Computed values

orthorhombic Ag3NpO4 (Fmmm, No. 69) / GGA-PBEsol / volume per atom 14.2 Å3/atom
cubic RbVBr6 (F-43m, No. 216) / HSE / volume per atom 37.0 Å3/atom
trigonal Sn3Ge12Pb (P3m1, No. 156) / BLYP / volume per atom 29.7 Å3/atom
Bi2SbTe3 (P-3m1), -4.5% uniaxial strain along [0001] / r2SCAN+D3(BJ) / volume per atom 33.3 Å3/atom